According to r²SCAN, Ca2Cu2Te3 [C2/m] has an enthalpy of formation of -1.1 eV per atom. According to r²SCAN+rVV10, Cu2Se3 [Pmn2_1] has an enthalpy of formation of -0.1 eV per atom.